trigonal MgAl$_2$SnO$_6$ in P$\bar{3}$m1, at 1.5 gigapascals
functional: HSE06+D3
volume: 10.9 Å³/atom

hexagonal Kr in P6$_3$/mmc
functional: rVV10
volume: 42.3 Å³/atom

rhombohedral ZnSc$_2$O in R$\bar{3}$m
functional: SevenNet-l3i5 (machine-learned potential)
remark: doubtful: it relaxed to a cell whose proportions differ from the given one's by over 8%
volume: 16.2 Å³/atom

C16H14IN3S2 in P1
functional: r²SCAN+D3(BJ)
volume: 11.2 Å³/atom